DFT results

At the HISS level, Li₃Cl₂At [Imm2] (under biaxial strain of -2.4% in the (001) plane) shows a volume of 24 Å^3/atom.

According to DFT-PBEsol, Al₂S₃ [C2/m] has a volume of 18 Å^3/atom.